According to HSE06 hybrid DFT, face-centered cubic Pd (+1.5% biaxial strain in the (111) plane, other dimensions held) has a DOS within ~0.2 eV of EF of 1.533 states/eV per atom and an avg. Fermi velocity vF of 3.661 10⁵ m/s.